DFT results

Compound  Symmetry  Theory  Result
As2BaMg  I4/mmm, no. 139  r2SCAN+rVV10  quadrupole coupling size (Mg) 0.546 MHz; highest NQR line (Mg) 0.164 MHz
MoSi2Zr2  P4/mbm, no. 127  DFT (r2SCAN)  quadrupole coupling size (Mo) 2.38 MHz; highest NQR line (Mo) 0.715 MHz; field gradient Vzz (Si) 2.04 ×10²¹ V/m²; field gradient's asymmetry (Si) 0.31
Ba2CuHfS5  Cmc21, no. 36  r2SCAN+rVV10  quadrupole coupling size (Hf) 1149 MHz; highest NQR line (Hf) 237 MHz
As3GeTe4Y8  R-3m, no. 166  r2SCAN+rVV10  quadrupole coupling size (As) 6.63 MHz; highest NQR line (As) 3.80 MHz
CaKPSe4  P21/m, no. 11  r2SCAN+rVV10  quadrupole coupling size (Ca) 1.55 MHz; highest NQR line (Ca) 0.310 MHz; field gradient Vzz (P) -0.50 ×10²¹ V/m²; field gradient's asymmetry (P) 0.51
BaCdCl6Mg  P-31c, no. 163  r2SCAN+rVV10  quadrupole coupling size (Cl) 12.2 MHz; highest NQR line (Cl) 6.27 MHz
GeKLuSe3  P21/m, no. 11  r2SCAN+rVV10  quadrupole coupling size (Lu) 82.3 MHz; highest NQR line (Lu) 16.9 MHz; field gradient Vzz (Ge) -7.58 ×10²¹ V/m²; field gradient's asymmetry (Ge) 0.36; quadrupole coupling size (Ge) 35.9 MHz; highest NQR line (Ge) 5.92 MHz
AlC2Ti4Zn  P-6m2, no. 187  DFT (r2SCAN)  quadrupole coupling size (Al) 15.8 MHz; highest NQR line (Al) 4.73 MHz; field gradient Vzz (C) 0.26 ×10²¹ V/m²; field gradient's asymmetry (C) 0.00
LaPd3Pt2  P6/mmm, no. 191  DFT (r2SCAN)  quadrupole coupling size (Pd) 82.7 MHz; highest NQR line (Pd) 23.0 MHz
Ag3Al4Ca2Ga  P-4m2, no. 115  DFT (r2SCAN)  quadrupole coupling size (Ga) 14.7 MHz; highest NQR line (Ga) 7.34 MHz
CrMnN2  P63/mmc, no. 194  DFT (r2SCAN)  quadrupole coupling size (Cr) 4.61 MHz; highest NQR line (Cr) 2.49 MHz; field gradient Vzz (N) -0.25 ×10²¹ V/m²; field gradient's asymmetry (N) 0.08; quadrupole coupling size (N) 0.122 MHz; highest NQR line (N) 0.094 MHz
Ga5La2Ni4  Fmmm, no. 69  DFT (r2SCAN)  quadrupole coupling size (Ni) 8.15 MHz; highest NQR line (Ni) 4.12 MHz